Within HSE06+BSE, akimotoite (magnesium metasilicate) (+4.5% [11-20]/[0001] shear strain) is found to have a refractive index at 589 nm with excitons of 1.790. Measurements on unstrained MgSiO3 (clinoenstatite, P21/c) find a refractive index of 1.66 (at 589 nm).
Within HSE06+BSE, Be3ZnS2Se2 in R3m (-3% biaxial strain in the (0001) plane) is found to have a refractive index at 589 nm with excitons of 2.481.
Within G0W0+BSE, chalcopyrite zinc silicon nitride (at p = 2.5 GPa) is found to have a refractive index at 589 nm with excitons of 2.282. When ZnSiN2 (Pna21) is measured, the refractive index is 2.179 (film, at 676.4 nm, in the basal plane, TE min guided mode, assumed to be n_x).
rhombohedral lanthanum gallium oxide was studied in HSE06+BSE, where its refractive index at 589 nm with excitons equals 2.183.
BaSiN<sub>2</sub> in I-42d, #122 was studied in G0W0+BSE, where its refractive index at 589 nm with excitons equals 2.498.
Within HSE06+BSE, β-NaFeO2-type magnesium silicon nitride (+1.6% biaxial strain parallel to (001), zero out-of-plane strain) is found to have a refractive index at 589 nm with excitons of 2.161.
Y<sub>2</sub>O<sub>2</sub>BrI in P4mm, #99 (+4.5% [110]/[001] shear strain) was studied in HSE06+BSE, where its refractive index at 589 nm with excitons equals 2.278.
Within HSE06+BSE, magnesium monoxide in Fm-3m, #225 is found to have a refractive index at 589 nm with excitons of 1.853. In the lab, MgO (Fm-3m) shows a refractive index of 1.66 (periclase, at 4300 nm).
tellurium(VI) oxide in R-3c, #167 (at p = 2 GPa) was studied in HSE06+BSE, where its refractive index at 589 nm with excitons equals 2.233.
rock-salt aluminium nitride ((001) plane strained biaxially by -2.4%) was studied in HSE06+BSE, where its refractive index at 589 nm with excitons equals 2.351. Experimentally, unstrained AlN (P63mc) has a refractive index of 2.15 (infrared).
Within HSE06+BSE, GaSiCN in P3m1, #156 (constrained to the AlSiCN lattice) is found to have a refractive index at 589 nm with excitons of 2.551.
Within HSE06+BSE, Ca<sub>4</sub>Ga<sub>6</sub>O<sub>13</sub> in I-43m, #217 is found to have a refractive index at 589 nm with excitons of 1.793.
Ga4AlBN6 in R3 (+2% uniaxial strain along [0001], other dimensions held) was studied in HSE06+BSE, where its refractive index at 589 nm with excitons equals 2.332.
Within HSE06+BSE, CaZrGeO<sub>5</sub> in C2/c, #15 ((001) plane strained biaxially by -1.6%) is found to have a refractive index at 589 nm with excitons of 2.008.
Within HSE06+BSE, Zn2Ge3O8 in C2/m is found to have a refractive index at 589 nm with excitons of 1.956.
Within HSE06+BSE, YScIn2N4 in R-3m (+1.6% uniaxial strain along [0001]) is found to have a refractive index at 589 nm with excitons of 2.942.